With PBEsol, we obtain for the (100) SrCaCr2O8 surface (space group No. 119) (3.7 Å thick film) a calculated E_gap of 2.91 eV. Calculations on a two-dimensional (2D) nanosheet of BaBi2O4 (space group No. 166) (1L) with HISS yield a calculated E_gap of 4.12 eV. With HSE06, we obtain for the (100) Ba2PbF6 surface (space group No. 71) (8.6 Å thick film) a calculated E_gap of 6.23 eV. Calculations on Zr3CN (space group No. 44) with PBEsol yield a calculated E_gap of 0.00 eV.